First-principles data

r²SCAN+rVV10 run on C₈H₈N₂OS (P1̄) finished: effective electron mass along a direction 7° from [010] = 2.0 m0, m_n* at 21° to the bc-plane normal = 15 m0, electron effective mass at 10° from the normal to the ab plane = 24 m0
r²SCAN run on La2AgIrO6 (R-3) finished: in-plane (ab) electron effective mass = 1.7 m0, electron m* (∥ c) = 1.8 m0